Simulation summary

crystal, space group, system, theory, remark, result
BiSbOSe2, Cmc21, -, r²SCAN, doubtful, direction-averaged optical dielectric constant 13.78; static refractive index n(0) averaged over directions 3.712
rhombohedral BiSr2SbO6, "R-3, no. 148", -, EV93, -, direction-averaged optical dielectric constant 4.708; static refractive index n(0) averaged over directions 2.170; birefringence (ne − no) -0.089
Be2Cd2HgS5, R3m, -, GGA-PBEsol, -, lowest q = 0 optical phonon frequency ν_opt (minus sign if imaginary) 19.07 cm^-1
tetragonal ZnCd4S5, "I-4m2, no. 119", -, DFT-LDA, -, lowest q = 0 optical phonon frequency ν_opt (minus sign if imaginary) 41.75 cm^-1
L10 FeNi, -, under uniaxial strain of +3% in the [100] direction, GGA-PBEsol, -, lowest q = 0 optical phonon frequency ν_opt (minus sign if imaginary) 214.2 cm^-1
Ge4O2SBr2, C2/m, -, r²SCAN, -, harmonic average of the effective mass of holes over crystal directions 0.482 m0
trigonal CoCu2, "P-3m1, no. 164", -, GGA-PBEsol, -, volume 11.1 Å³ per atom
trigonal Ag2SrSe2, "P-3m1, no. 164", -, GGA-PBEsol, -, volume 23.7 Å³ per atom
tetragonal Sb2CrO2Te3, "I4/mmm, no. 139", using the Sb2CrO2Se3 cell parameters, HISS, -, calculated VBM–CBM gap 0.00 eV
tetragonal Ga3InP2Sb2, "P-4m2, no. 115", (001) plane strained biaxially by -2%, r2SCAN+D3(BJ), -, calculated VBM–CBM gap 0.45 eV
HgZn5Se6, C222, -, Stillinger-Weber (force field), -, bulk modulus K 65 GPa
NiAl3, Pmmm, -, GGA-PBEsol, without LO-TO splitting, highest Γ-point phonon frequency 374 cm^-1
cubic PdMoNbTa, "F-43m, no. 216", -, GGA-PBEsol, -, lowest q = 0 optical phonon frequency ν_opt (minus sign if imaginary) 133.6 cm^-1
tetragonal RuTi2Mg3, "P4/mmm, no. 123", using the Mg3Sc2Ru cell parameters, TM, -, calculated VBM–CBM gap 0.00 eV
tetragonal Co2ZrAs2, "I4/mmm, no. 139", using the ZrCo2P2 cell parameters, GGA-PBEsol, -, net magnetization 0.19 μB per atom
monoclinic MgCa3PSbI2, "Pm, no. 6", -, PET-MAD-S 1.6+D3(BJ) (machine-learned potential), -, modulus of rigidity (Hill average) 20.23 GPa; VRH Young's modulus 49.78 GPa; isotropic Poisson ratio (VRH) 0.230; longitudinal sound speed in the polycrystalline material 3.933 km s⁻¹; transverse elastic wave velocity in the polycrystal 2.328 km s⁻¹; ΘD (elastic) 245.3 K
CaScB4, P6/mmm, -, r²SCAN, -, electrical resistivity at 300 K 18.5 μΩ cm
monoclinic Si4Ge3C, "Cm, no. 8", -, DFT-LDA, -, N(E) within ~0.4 eV of EF 0.090 states/eV per atom
RbZn2AlS4, I-42m, -, r²SCAN, -, heat of formation -1.06 eV per atom
orthorhombic MnTiBaP2O, "Pmmm, no. 47", using the BaTiMnAs2O cell parameters, HSE, -, calculated VBM–CBM gap 0.00 eV
NaHSe, Amm2, -, AK13, doubtful, harmonic average of the effective mass of holes over crystal directions 1.314 m0
KAgZnSeS, P-1, -, SOGGA, -, electron effective mass 0.29 m0
Ag2HgBr2I2, P1, +0.75% biaxial strain in the (010) plane, GGA-PBEsol, -, energy difference ΔE with respect to the unstrained lattice 0.190 meV per atom; ⟨σ∥⟩ (tension positive) 0.120 GPa
trigonal AlGaIn2P4, "P3m1, no. 156", -, PET-MAD-S 1.6 (machine-learned potential), without LO-TO splitting, highest Γ-point phonon frequency 438 cm^-1
orthorhombic RuGe2, "Pnnm, no. 58", using the PtGe2 cell parameters, optPBE-vdW, -, N(E) within ~0.2 eV of EF 0.104 states/eV per atom
orthorhombic Co2WVZr2Si4, "C222, no. 21", -, HSE, -, calculated VBM–CBM gap 0.00 eV
rhombohedral CrSbF6, "R-3, no. 148", -, PBEsol0, -, bulk modulus K 11 GPa
hexagonal SnZrYC, "P63mc, no. 186", -, MACE-MPA-0 (machine-learned potential), -, volume 19.9 Å³ per atom
trigonal Sc3C2, "P-3m1, no. 164", at 5 GPa, r²SCAN, -, calculated VBM–CBM gap 0.00 eV
LaCuZnAl2, I-4m2, -, BLYP, -, volume 20.8 Å³ per atom
tetragonal CuRh2W, "I4/mmm, no. 139", -, vdW-DF2, doubtful: it includes the strain energy of another functional's geometry, heat of formation -0.02 eV per atom
orthorhombic AuLiS, "Cmcm, no. 63", -, r²SCAN, doubtful: it relaxed to a cell whose proportions differ from the given one's by over 8%, lowest q = 0 optical phonon frequency ν_opt (minus sign if imaginary) 50.78 cm^-1